Within PBEsol, Zn substituting for Pt (site 3 of 4) in Nb2Pt9Al in P4/mmm (1 in 18) is found to have a substitution energy of 1.11 eV.
HfWN2 in P-6 was studied in OFR2, where its electronic density of states near the Fermi level (within about 0.4 eV) equals 0.166 states/eV per atom.
Within BLYP, the (110) surface of AgInHfS3 in Cmcm (3.5 Å film) (remark: doubtful: it includes the strain energy of another functional's geometry) is found to have a γ_surf of 0.56 J/m².
Within r2SCAN+rVV10, WCoPt2 in I4/mmm is found to have an electronic density of states near the Fermi level (within about 0.4 eV) of 0.926 states/eV per atom, a spin polarization around the Fermi energy of -39.97 % and a maximum site-projected spin moment of 1.647 Bohr magnetons.
Sr2CuSi in R3m was studied in PBEsol, where its electronic density of states near the Fermi level (within about 0.2 eV) equals 0.743 states/eV per atom, its mean Fermi velocity ⟨vF⟩ equals 3.086 10⁵ m/s, its G_VRH equals 12.81 GPa, its E_Hill equals 33.17 GPa, its elastic stiffness c11 equals 67.76 GPa and its elastic stiffness c12 equals 14.87 GPa.
Within HSE06, Au3Sn2Ge2 in C2/m is found to have an electronic density of states near the Fermi level (within about 0.2 eV) of 0.279 states/eV per atom.
In3Al2GaP6 in Cm was studied in r²SCAN (remark: doubtful), where its me* equals 0.35 m0.
Within r2SCAN+D3(BJ), a neutral Sb monovacancy (V_Sb) (site 1 of 5) in In7P2Sb5 in Cm (42-atom simulation cell, with respect to the elemental phases) is found to have a ΔEf of 2.29 eV.